A Ga atom (bonded to 4 O; 2.92 Å from the defect) at interstitial H (charge +1; as a hydroxyl; nearest metals Ga at 2.3 Å, Ga at 2.4 Å, Zn at 2.6 Å, Zn at 2.6 Å and Ga at 2.9 Å) in amorphous InGaZnO4 was studied in HSE06 on r2SCAN geometries (remark: such values missed their lab check; a learned potential made the glass), where its C_Q (e²qQ/h) of ⁷¹Ga equals 15.7 MHz.